Computed values

| compound | space group | case | functional | remark | surface energy γ [J/m^2] |
|---|---|---|---|---|---|
| B2NP (11-20) surface | R3m | 10.1 Å thin film | DFT (PBEsol) | - | 0.59 |
| TaNb2C3 (10-10) surface | P-3m1 | 5.5 Å thin film | DFT (PBE) | - | 3.14 |
| Pb2TeS (11-20) surface | R-3m | 6.7 Å thin film | DFT-LDA | doubtful: it includes the strain energy of another functional's geometry | 0.64 |
| cubic K2SiF6 | Fm-3m | (110) surface, 5.7 Å film | PET-MAD-S 1.6 (machine-learned potential) | - | 0.25 |
| MgLiBi (110) surface | F-43m | 4.6 Å thin film | DFT (PBE) | doubtful: the cells may differ in a second way, such as a distortion that only some of them made, so their differences needn't come from the stated change | 0.17 |
| Al3NPAs (11-20) surface | P3m1 | 5.5 Å thin film | DFT (PBE) | doubtful: it includes the strain energy of another functional's geometry | 0.55 |
| Ba2S3 (110) surface | I4_1md | 4.2 Å thin film | r2SCAN meta-GGA | - | 0.38 |
| Mo3Ge2Si4 (001) surface | C2/m | 6.2 Å thin film | DFT (PBE) | - | 1.78 |
| MgZnO2 | P4/mmm | (110) surface, 8.5 Å film | PBE+D3 | doubtful: it includes the strain energy of another functional's geometry | 1.09 |
| HgZnO2 (11-20) surface | P3m1 | 6.8 Å thin film | DFT (PBE) | - | 0.28 |
| RuNiSi2 (010) surface | Pmn2_1 | 10.9 Å thin film | SevenNet-0 (machine-learned potential) | - | 1.83 |
| monoclinic hafnium oxide (001) surface | - | 7.8 Å thin film | MS2 | doubtful: it includes the strain energy of another functional's geometry | 1.55 |
| PdNiGeSi | Pmc21 | (010) surface, 5.9 Å film | PET-OMat-S (machine-learned potential) | - | 1.30 |
| ε-dititanium nitride (001) surface | - | 7.5 Å thin film | r2SCAN+rVV10 | doubtful: it includes the strain energy of another functional's geometry | 3.19 |
| OsPt4 (10-11) surface | R-3m | 4.8 Å thin film | DFT-LDA | doubtful: it includes the strain energy of another functional's geometry | 2.63 |
| tantalum pentoxide (010) surface | Cmmm | 19.7 Å thin film | PET-OMat-S (machine-learned potential) | - | 0.63 |
| HfZrO4 | Pc | (010) surface, 10.1 Å film | MACE-MPA-0+D3(BJ) (machine-learned potential) | - | 1.91 |
| CdZnSe2 (11-20) surface | P3m1 | 6.2 Å thin film | DFT (PBE) | doubtful: it includes the strain energy of another functional's geometry | 0.23 |
| FeCo2Ni3 (100) surface | C2/m | 4.0 Å thin film | DFT (PBEsol) | - | 2.28 |
| WMo (010) surface | Cmmm | 6.8 Å thin film | DFT (PBE) | - | 3.11 |
| GaBAs2 (11-20) surface | P3m1 | 7.4 Å thin film | DFT (PBE) | - | 0.26 |
| InAl2PAs2 (100) surface | I-4m2 | 8.1 Å thin film | PET-MAD-S 1.6 (machine-learned potential) | - | 0.75 |
| In3GaTe4 (100) surface | I-42m | 16.4 Å thin film | DFT-LDA | - | 0.28 |
| TaMo (100) surface | Cmmm | 6.4 Å thin film | PET-OMat-S (machine-learned potential) | - | 3.06 |
| C49 zirconium disilicide (001) surface | - | 3.7 Å thin film | r2SCAN meta-GGA | doubtful: it includes the strain energy of another functional's geometry | 1.63 |
| VSiC2 (11-20) surface | R3m | 7.7 Å thin film | DFT (PBEsol) | - | 2.32 |
| SbBN2 (11-20) surface | R3m | 8.6 Å thin film | PBE+D3 | doubtful: it includes the strain energy of another functional's geometry | -2.93 |
| WMoN2 (11-20) surface | P3m1 | 4.4 Å thin film | DFT (PBE) | doubtful: it includes the strain energy of another functional's geometry | 1.40 |
| Zn2SSe (10-10) surface | P6_3mc | 10.3 Å thin film | PET-OMat-S+D3(BJ) (machine-learned potential) | - | 0.68 |
| SrLa | P-6m2 | (11-20) surface, 9.6 Å film | DFT (PBE) | doubtful: it includes the strain energy of another functional's geometry | 0.53 |
| wurtzite indium antimonide (10-10) surface | P6_3mc | 8.1 Å thin film | PBEsol+D3(BJ) | doubtful: it includes the strain energy of another functional's geometry | 0.57 |
| GeSiO4 (110) surface | C222_1 | 5.0 Å thin film | r2SCAN meta-GGA | - | 0.73 |